Calculated properties

compound & system & theory & remark & result \\
\hline
Hg–Bi pair (neutral atoms, isolated) & most stable electronic state found within the spin-unrestricted approach & scalar-relativistic Hartree-Fock & unlike r2SCAN's & net number of unpaired spins (2.2 Å apart) 3 \\
an isolated pair of neutral Ne and Sc atoms & lowest electronic state found, spin-unrestricted & scalar-relativistic CCSD(T) & unlike r2SCAN's & net number of unpaired spins (0.8 Å apart) 1 \\
K–Rh pair (neutral atoms, isolated) & most stable electronic state found within the spin-unrestricted approach & scalar-relativistic r2SCAN & - & net number of unpaired spins (2 Å apart) 0.00; net number of unpaired spins (2.2 Å apart) 2 \\
an isolated pair of neutral Be and Ge atoms & lowest electronic state found, spin-unrestricted & scalar-relativistic PBE0 & unlike r2SCAN's & net number of unpaired spins (1.1 Å apart) 0.00 \\
an isolated pair of neutral Kr and Hg atoms & lowest electronic state found, spin-unrestricted & scalar-relativistic Hartree-Fock & unlike r2SCAN's & net number of unpaired spins (0.45 Å apart) 2 \\
Nb–Re pair (neutral atoms, isolated) & most stable electronic state found within the spin-unrestricted approach & scalar-relativistic MP2 & less sure, as one determinant describes the pair poorly; unlike r2SCAN's & net number of unpaired spins (2 Å apart) 2 \\
Sc–Br pair (neutral atoms, isolated) & most stable electronic state found within the spin-unrestricted approach & scalar-relativistic r2SCAN & - & net number of unpaired spins (0.25 Å apart) 0.00; net number of unpaired spins (0.3 Å apart) 0.00; net number of unpaired spins (0.35 Å apart) 0.00; net number of unpaired spins (0.4 Å apart) 0.00; net number of unpaired spins (0.45 Å apart) 0.00; net number of unpaired spins (0.5 Å apart) 0.00 \\
Cs–W pair (neutral atoms, isolated) & most stable electronic state found within the spin-unrestricted approach & scalar-relativistic Hartree-Fock & unlike r2SCAN's & net number of unpaired spins (1.6 Å apart) 5; net number of unpaired spins (1.8 Å apart) 5 \\
Mn–W pair (neutral atoms, isolated) & most stable electronic state found within the spin-unrestricted approach & scalar-relativistic PBE0 & unlike r2SCAN's & net number of unpaired spins (0.7 Å apart) 1 \\
Al–P pair (neutral atoms, isolated) & most stable electronic state found within the spin-unrestricted approach & scalar-relativistic Hartree-Fock & unlike r2SCAN's & net number of unpaired spins (0.125 Å apart) 2; net number of unpaired spins (0.45 Å apart) 2; net number of unpaired spins (1.8 Å apart) 2 \\
S–Hg pair (neutral atoms, isolated) & most stable electronic state found within the spin-unrestricted approach & scalar-relativistic r2SCAN & - & net number of unpaired spins (0.3 Å apart) 0.00; net number of unpaired spins (0.35 Å apart) 0.00; net number of unpaired spins (0.4 Å apart) 0.00; net number of unpaired spins (0.45 Å apart) 0.00; net number of unpaired spins (0.5 Å apart) 0.00; net number of unpaired spins (0.8 Å apart) 0.00 \\
S–Ar pair (neutral atoms, isolated) & most stable electronic state found within the spin-unrestricted approach & scalar-relativistic r2SCAN & - & net number of unpaired spins (0.45 Å apart) 0.00; net number of unpaired spins (0.5 Å apart) 0.00; net number of unpaired spins (0.6 Å apart) 0.00; net number of unpaired spins (0.7 Å apart) 4; net number of unpaired spins (0.8 Å apart) 4; net number of unpaired spins (0.9 Å apart) 0.00 \\
an isolated pair of neutral Sn and Cs atoms & lowest electronic state found, spin-unrestricted & scalar-relativistic r2SCAN & - & net number of unpaired spins (1.5 Å apart) 1; net number of unpaired spins (1.6 Å apart) 1; net number of unpaired spins (1.8 Å apart) 1; net number of unpaired spins (2 Å apart) 1; net number of unpaired spins (2.2 Å apart) 1; net number of unpaired spins (2.4 Å apart) 1 \\
Sc–Kr pair (neutral atoms, isolated) & most stable electronic state found within the spin-unrestricted approach & scalar-relativistic Hartree-Fock & unlike r2SCAN's & net number of unpaired spins (0.9 Å apart) 5; net number of unpaired spins (1.2 Å apart) 5 \\
an isolated pair of neutral Ti and Mn atoms & lowest electronic state found, spin-unrestricted & scalar-relativistic MP2 & unlike r2SCAN's & net number of unpaired spins (0.25 Å apart) 3 \\
B–In pair (neutral atoms, isolated) & most stable electronic state found within the spin-unrestricted approach & scalar-relativistic PBE0 & unlike r2SCAN's & net number of unpaired spins (0.35 Å apart) 0.00 \\
O–Na pair (neutral atoms, isolated) & most stable electronic state found within the spin-unrestricted approach & scalar-relativistic r2SCAN & - & net number of unpaired spins (0.8 Å apart) 1; net number of unpaired spins (0.9 Å apart) 1; net number of unpaired spins (1 Å apart) 1; net number of unpaired spins (1.1 Å apart) 1; net number of unpaired spins (1.2 Å apart) 1; net number of unpaired spins (1.3 Å apart) 1 \\
Tc–Cs pair (neutral atoms, isolated) & most stable electronic state found within the spin-unrestricted approach & scalar-relativistic MP2 & unlike r2SCAN's & net number of unpaired spins (0.5 Å apart) 2; net number of unpaired spins (0.6 Å apart) 0.00; net number of unpaired spins (1.8 Å apart) 2 \\
Se–Re pair (neutral atoms, isolated) & most stable electronic state found within the spin-unrestricted approach & scalar-relativistic ωB97M-V & unlike r2SCAN's & net number of unpaired spins (2 Å apart) 3 \\
an isolated pair of neutral P and Sc atoms & lowest electronic state found, spin-unrestricted & scalar-relativistic MP2 & unlike r2SCAN's & net number of unpaired spins (0.7 Å apart) 4; net number of unpaired spins (1.2 Å apart) 0.00; net number of unpaired spins (1.6 Å apart) 2 \\
K–Mo pair (neutral atoms, isolated) & most stable electronic state found within the spin-unrestricted approach & scalar-relativistic MP2 & unlike r2SCAN's & net number of unpaired spins (1.8 Å apart) 3 \\
Si–Pb pair (neutral atoms, isolated) & most stable electronic state found within the spin-unrestricted approach & scalar-relativistic CCSD(T) & unlike r2SCAN's & net number of unpaired spins (2 Å apart) 0.00 \\
an isolated pair of neutral K and Cr atoms & lowest electronic state found, spin-unrestricted & scalar-relativistic MP2 & unlike r2SCAN's & net number of unpaired spins (1.4 Å apart) 5 \\
Al–Ba pair (neutral atoms, isolated) & most stable electronic state found within the spin-unrestricted approach & scalar-relativistic LDA & unlike r2SCAN's & net number of unpaired spins (0.8 Å apart) 3; net number of unpaired spins (0.9 Å apart) 3; net number of unpaired spins (1 Å apart) 3 \\
Mn–Os pair (neutral atoms, isolated) & most stable electronic state found within the spin-unrestricted approach & scalar-relativistic ωB97M-V & unlike r2SCAN's & net number of unpaired spins (2 Å apart) 7 \\
Zn–Tl pair (neutral atoms, isolated) & most stable electronic state found within the spin-unrestricted approach & scalar-relativistic r2SCAN & spin-contaminated, so the true ground state's may differ & net number of unpaired spins (0.4 Å apart) 1 \\
Y–Sb pair (neutral atoms, isolated) & most stable electronic state found within the spin-unrestricted approach & scalar-relativistic MP2 & less sure, as one determinant describes the pair poorly; unlike r2SCAN's & net number of unpaired spins (1.6 Å apart) 0.00 \\
Zr–Mo pair (neutral atoms, isolated) & most stable electronic state found within the spin-unrestricted approach & scalar-relativistic MP2 & less sure, as one determinant describes the pair poorly; unlike r2SCAN's & net number of unpaired spins (1.8 Å apart) 0.00 \\
O–Sn pair (neutral atoms, isolated) & most stable electronic state found within the spin-unrestricted approach & scalar-relativistic r2SCAN & - & net number of unpaired spins (0.2 Å apart) 2; net number of unpaired spins (0.25 Å apart) 2; net number of unpaired spins (0.3 Å apart) 2; net number of unpaired spins (0.35 Å apart) 2; net number of unpaired spins (0.4 Å apart) 2; net number of unpaired spins (0.45 Å apart) 2 \\
an isolated pair of neutral Ca and In atoms & lowest electronic state found, spin-unrestricted & scalar-relativistic r2SCAN & - & net number of unpaired spins (0.25 Å apart) 1; net number of unpaired spins (0.3 Å apart) 1; net number of unpaired spins (0.35 Å apart) 1; net number of unpaired spins (0.4 Å apart) 1; net number of unpaired spins (0.45 Å apart) 1; net number of unpaired spins (0.5 Å apart) 3 \\
Fe–Ta pair (neutral atoms, isolated) & most stable electronic state found within the spin-unrestricted approach & scalar-relativistic r2SCAN & - & net number of unpaired spins (1.3 Å apart) 1; net number of unpaired spins (1.4 Å apart) 1; net number of unpaired spins (1.5 Å apart) 1; net number of unpaired spins (1.6 Å apart) 1 \\
B–Zn pair (neutral atoms, isolated) & most stable electronic state found within the spin-unrestricted approach & scalar-relativistic Hartree-Fock & unlike r2SCAN's & net number of unpaired spins (0.5 Å apart) 3 \\